Within HSE06 on r2SCAN geometries, a Ga atom (bonded to 4 O; 3.36 Å from the defect) at interstitial H (charge -1; as H on metal; nearest metals Zn at 1.6 Å, Zn at 1.8 Å, Zn at 3.3 Å, Ga at 3.4 Å and Ga at 3.7 Å) in low-density amorphous InGaZnO4 (5.24 g/cm³) (remark: such values missed their lab check; a learned potential made the glass; usually not the lowest form at this charge) is found to have a quadrupole coupling C_Q of ⁷¹Ga of 9.5 MHz.
The reaction O-SiH(NMe2)2* + O → O-Si(NMe2)2* + OH (hydrogen abstraction by a radical; following O-H* + SiH(NMe2)3 → O-SiH(NMe2)2* + HNMe2; the grafted Si is bonded to one O of the surface) on OH-terminated α-cristobalite SiO2(101), 4.9 single SiOH/nm² (surface supercell of 1.63 nm²) was studied in ωB97M-V//r2SCAN+rVV10 (remark: not checked against measurements; other bonds change too), where its reaction energy (from the separated reactants to the separated products) equals -0.69 eV.
A Zn atom (bonded to 4 O; 3.88 Å from the defect) (the higher in coupling of 2 such) at an O vacancy holding one H (charge -1; as H on metal; the missing O was bonded to 4 Zn; nearest metals Zn at 1.8 Å, Zn at 1.8 Å, Zn at 2.2 Å, Zn at 2.7 Å and Zn at 3.3 Å) in Ga-Zn-O in the amorphous phase (Ga:Zn at. ratio 1:5) was studied in LAK on r2SCAN geometries (remark: such values missed their lab check; a learned potential made the glass; metals trap two of the electrons, and in HSE06 such forms are almost never as stable as charge +1), where its quadrupole coupling C_Q of ⁶⁷Zn equals 10.7 MHz.
An O atom (bonded to 4 In at 2.10 to 2.51 Å) in In2O3 in the amorphous phase (defect-free, melt-quenched sample 3) was studied in r2SCAN meta-GGA (remark: such values missed their lab check; a learned potential made the glass), where its quadrupole coupling C_Q of ¹⁷O equals 3.16 MHz and its field-gradient asymmetry η equals 0.21.
Within B3LYP-D4/C-PCM, the first transition state in the aqueous cleavage of the Ge-H bond of Ge(OH)3-H by HF (3 further explicit waters, etchant at 1 mol/L, associative path; at this point: Ge-F forms and 2 H transfers) is found to have a Ge-H distance (bond to the leaving group) of 1.518 Å, a magnitude of the imaginary frequency of 133 cm-1, a Ge-F distance (forming bond) of 2.257 Å and an angle between the forming bond and the bond to the leaving group of 79 degrees.
r-TiO2 (rutile phase) ((100) film strained 25% of the way to the lattice of RhO2, space group Pnnm, the ideal rutile cell's axes) was studied in DFT-LDA (remark: not checked against measurements; functionals disagree on whether it's polar; undoped rutile TiO2 comes out much too soft), where its ionic polarization from formal charges equals 0.0 μC/cm².
A Hf atom (in Cl3Hf; bonded to 3 Cl, and to 2 O of the surface) of the adsorbed product of the step HfCl4 → HfCl3* + Cl* on bare hexagonal La2O3(0001) surface (surface coverage 0.83 nm⁻²) was studied in HSE06 ΔSCF on r2SCAN+rVV10 geometries (remark: not checked against measurements; the product may have lower forms; a little less sure, as it converged slowly; less sure for a transition metal in a compound), where its core-level Hf 4f7/2 binding-energy shift (relative to Hf bonded to 4 Cl in gaseous HfCl4) equals -3.42 eV.
Within ωB97M-V/SMD//B3LYP-D4 with 12 explicit outer waters and a learned potential's vibrations, the aqueous conversion of [Bi(NH3)2(OH)(H2O)3]²⁺ (octahedral, singlet) to [Bi(NH3)2(OH)(H2O)4]²⁺ (pentagonal bipyramidal, singlet) (balancing H2O in the liquid state) (remark: not checked against measurements; unsure by about 10 kJ/mol) is found to have a standard Gibbs energy change at 25 °C of 2.0 kJ/mol.
an O vacancy near the interface of SiO2 on polar GaN surfaces (5.8 Å into amorphous SiO2 from interface 1 (Ga face, (0001), of GaN), site bonded to 2 Si) was studied in HSE06 hybrid DFT (remark: one site in one model; shallow levels aren't counted), where its stable charge with the Fermi level at the VBM of GaN equals 2 e and its stable charge with the Fermi level at the CBM of GaN equals 0.00 e.
NO/C54-TiSi2(001), clean surface (coverage 0.64 per nm², reacted: split into N (on Si and Ti) and O (on Si and Ti), 1 N-O bond opened) was studied in r2SCAN+rVV10 (remark: not checked against measurements; the thin slab distorts; the surface is metastable, as it has a lower form; other products may be lower), where its reactive adsorption energy from the gas (negative if exothermic) equals -6.87 eV.
A Zn atom (neighbours O at 1.99, 2.04 and 2.06 Å; H at 1.71 Å; nearest metal Ga at 3.13 Å; 1.71 Å from the defect) at an O vacancy holding one H (charge 0; as H on metal; the missing O was bonded to 4 Zn; nearest metals Zn at 2.0 Å, Zn at 2.0 Å, Zn at 2.0 Å, Zn at 2.2 Å and Zn at 3.2 Å) in amorphous In-Ga-Zn oxide (In:Ga:Zn = 1:3:6) was studied in HSE06 on r2SCAN geometries (remark: not checked against measurements; a learned potential made the glass; it may ionize in a larger cell; the isotropic part lacks core polarization; this form is never the stable one in HSE06), where its isotropic ⁶⁷Zn hyperfine coupling equals -16.2 MHz, its principal ⁶⁷Zn hyperfine value (smallest in size) equals -13.8 MHz, its principal ⁶⁷Zn hyperfine value (middle in size) equals -16.4 MHz and its principal ⁶⁷Zn hyperfine value (largest in size) equals -18.4 MHz.
B substituting for Si at the Σ9 (221)[1-10] symmetric tilt grain boundary in fluorite CoSi2 (Γ = 1/1.27 atoms/nm²) was studied in r2SCAN meta-GGA (remark: not checked against measurements), where its segregation energy from a substitutional site in bulk CoSi2 (negative if bound) (most stable site) equals -1.17 eV.
Within DD-PBE0 on HSE06 geometries, a defect pair of H at an interstitial site and Ti replacing Hf (H_i–Ti_Hf) in m-hafnium oxide (charge 0, spin 1/2, about C1 symmetry, nucleus: Ti with 7 O at 2.08 to 2.20 Å and 1 H at 2.20 Å, part of the defect and with the most spin) (remark: not checked against measurements) is found to have a quadrupole coupling eQVzz/h of ⁴⁷Ti of 51.6 MHz.
Within rev-vdW-DF2//r2SCAN+rVV10, Si(nPr)Cl3 adsorbed on amorphous Si2N2O with 1.7 NH2, 3.4 OH and 3.4 NH per nm² (molecular adsorption, coverage 0.85 nm⁻²) (remark: not checked against measurements; one small patch, and a learned potential made the glass; the surface is metastable, as it has a lower form) is found to have an adsorption energy (negative if bound) of -0.57 eV.
Ag on Ge's site in rutile GeO2 (space group P42/mnm) (in its lowest form at each charge) was studied in DD-r2SCAN (remark: not checked against measurements), where its relaxation volume (charge 0) equals 7.7 Å³.
Within harmonic transition-state theory on r2SCAN+rVV10//rev-vdW-DF2, the dissociation of adsorbed CH4 into adsorbed CH3 and H on Mo(321) (remark: the same calculation in rev-vdW-DF2 missed its lab check on barriers) is found to have a log10 of the forward rate constant in s⁻¹ (200 °C) of 7.8, a log10 of the forward rate constant in s⁻¹ (300 °C) of 8.5, a log10 of the forward rate constant in s⁻¹ (400 °C) of 8.9, a log10 of the backward rate constant in s⁻¹ (300 °C, per site at unit coverages) of -0.5 and a log10 of the reaction probability per collision from the gas (300 °C) of -2.6.
Within LC-ωPBE-D3(BJ)/SMD//B3LYP-D4, the combined attack of HF and H3O⁺ on a MoO2(OH)-OMoO2OH cluster representing MoO3 with Mo–O bond rupture in aqueous medium (pathway with the new ligand coordinating to the metal first, 3 additional explicit waters, preformed etchant complex at 1 mol/L) (remark: this method missed its lab check; includes the metal's uptake of water; the metal may hold too few waters; forms with a further bridge, which can be much lower, were left out) is found to have a Gibbs energy of the reactant complex relative to the separated reactants (25 °C) of 36.1 kJ/mol, a Gibbs energy of the first intermediate relative to the separated reactants (with the bond whole and a new group other than water on the metal, 25 °C) of 2.7 kJ/mol, a Gibbs energy of the second transition state relative to the separated reactants (H transfer, 25 °C) of 8.4 kJ/mol, a Gibbs energy of the second intermediate relative to the separated reactants (with the bond whole and a new group other than water on the metal, 25 °C) of 9.1 kJ/mol and a Gibbs energy of the product complex relative to the separated reactants (25 °C) of 34.1 kJ/mol.
Within RPBE ΔSCF on r2SCAN+rVV10 geometries, a C atom (bonded to H, N and C, and to Si of the surface) of intact adsorbed pyridine on bare Pnma-NiSi(010) (shortest cell edge along b) (surface coverage 0.89 nm⁻²) (remark: its lab check passed, but had no case like this; the thin slab distorts; the surface is metastable, as it has a lower form) is found to have a core-level C 1s binding energy (from the Fermi level, calibrated to one measured line) of 285.22 eV.
The reaction Hf(MeCp)2Me(OMe) → Hf(MeCp)2(OMe)* + Me* (Hf(MeCp)2Me(OMe) = methoxo(methyl)bis(methylcyclopentadienyl)hafnium) on bare a-Al2O3 (in-plane cell area 1.11 nm², pressure of the gas 10 Pa) was studied in transition-state theory on ωB97M-V//r2SCAN+rVV10 (remark: r2SCAN+rVV10 missed its lab check on sticking probabilities; no saddle was found; one patch of a glass that a learned potential made; the adsorbed molecule has a nearly broken bond; the product can fall back, so it assumes a further step that takes 1 s), where its log10 of the net rate per site in s⁻¹, ignoring competing reactions (150 °C) equals 4.1, its log10 of the net rate per site in s⁻¹, ignoring competing reactions (250 °C) equals 4.1, its log10 of the net rate per site in s⁻¹, ignoring competing reactions (350 °C) equals 4.0 and its log10 of the net rate per site in s⁻¹, ignoring competing reactions (450 °C) equals 3.6.
an isolated Ta⁰–Ir⁰ atom pair (in the lowest electronic state located) was studied in scalar-relativistic r2SCAN, where its highest occupied orbital energy (1 Å apart) equals -4.44 eV, its highest occupied orbital energy (1.1 Å apart) equals -4.27 eV, its highest occupied orbital energy (1.2 Å apart) equals -4.23 eV, its highest occupied orbital energy (1.3 Å apart) equals -3.97 eV, its highest occupied orbital energy (1.4 Å apart) equals -3.85 eV and its highest occupied orbital energy (1.5 Å apart) equals -3.91 eV.
a Ge2O≡Si• center near the interface of HfO2/SiO2 with Si0.75Ge0.25(001) coherently strained to Si (0.4 Å into the Si0.75Ge0.25 from interface 4, the lower (001) face of Si0.75Ge0.25 against SiO2, total charge 0, reaction: Si• + NH3 → Si-NH2 + H) was studied in RPBE (remark: one path at one site in one model; the bonds that change differ from those named; the end was held apart, and is no minimum; the released atom ends up bonded, not free; a doubtful saddle; no saddle lies above both ends; not checked against measurements), where its reverse barrier equals 0.00 eV.
Within ωB97M-V//ωB97X-D3(BJ), gaseous SnCl2(NEt2) (name: dichloro(diethylamido)tin) is found to have a change in the cation's energy on relaxing from the neutral's geometry (the cation is in loosely held pieces) of -2.78 eV and a change in the anion's energy on relaxing from the neutral's geometry of -0.57 eV.
the aqueous cleavage of the B-O bond of [B(OH)3-OSiH3]⁻ (a cluster model of borosilicate glass) by water (3 further explicit waters, in pure water, dissociative path) was studied in r2SCAN-D4/SMD//B3LYP-D4 (remark: this method missed its lab check), where its Gibbs energy of the reactant complex relative to the separated reactants (25 °C) equals -3.0 kJ/mol, its Gibbs energy of the first transition state relative to the separated reactants (B-O breaks, 25 °C) equals 27.6 kJ/mol, its Gibbs energy of the intermediate relative to the separated reactants (with the bond broken and nothing in its place, 25 °C) equals -7.9 kJ/mol, its Gibbs energy of the second transition state relative to the separated reactants (B-O forms, 25 °C) equals 26.9 kJ/mol and its Gibbs energy of the product complex relative to the separated reactants (25 °C) equals 9.3 kJ/mol.
copper cluster (n = 5) on a graphene support (most stable structure located, not reacted with the substrate) was studied in r2SCAN+rVV10 (remark: this method missed its lab check), where its binding energy per atom against isolated adatoms (positive if bound) equals 1.53 eV, its energy to detach one atom as an isolated adatom equals 2.08 eV, its energy per atom relative to the bulk metal equals 1.98 eV, its binding energy per atom against free atoms (positive if bound) equals 2.16 eV and its energy to split into adsorbed clusters of 3 and 2 atoms equals 1.89 eV.